Cl/W(110) at a coverage of 10.6 atoms/nm², recoil ejection of Cl from the surface, 3.765 eV Cl recoil perpendicular to and away from the surface, outermost site, 1 Cl–W surface bond, cell area 0.85 nm², 0 K, one run by r²SCAN molecular dynamics (remark: the fragment may still share charge with the slab where its flight was stopped) → restoring force F acting on the recoiling Cl atom at 13.37 fs 1.65 eV/Å, restoring force F acting on the recoiling Cl atom at 25.01 fs 1.47 eV/Å, restoring force F acting on the recoiling Cl atom at 41.28 fs 1.10 eV/Å, restoring force F acting on the recoiling Cl atom at 57.19 fs 0.76 eV/Å, restoring force F acting on the recoiling Cl atom at 79.39 fs 0.48 eV/Å, restoring force F acting on the recoiling Cl atom at 104.7 fs 0.28 eV/Å
Si(111), with one H on each top Si atom, then modified (added HCl: 5.2 per nm²), recoil ejection of Cl from the surface, kick along the outward normal to the Cl atom, which has 1 Cl-Si bond to the surface and is outermost, 1.15 nm² cell at 0 K, one trajectory after a recoil of 6.204 eV by r²SCAN molecular dynamics → restoring force F acting on the recoiling Cl atom at 9.27 fs 2.72 eV/Å, restoring force F acting on the recoiling Cl atom at 20.02 fs 2.57 eV/Å, restoring force F acting on the recoiling Cl atom at 32.65 fs 2.08 eV/Å, restoring force F acting on the recoiling Cl atom at 45.85 fs 1.65 eV/Å, restoring force F acting on the recoiling Cl atom at 63.45 fs 0.75 eV/Å, restoring force F acting on the recoiling Cl atom at 83.25 fs 0.34 eV/Å